intermetallic LaPd₄Ga (Cmmm, #65)
functional: TM
DOS within ~0.4 eV of E_F: 0.364 states/eV per atom

intermetallic Mg₂La₃Al₇ (R-3m, #166)
functional: hybrid DFT (HSE06)
DOS within ~0.4 eV of E_F: 0.325 states/eV per atom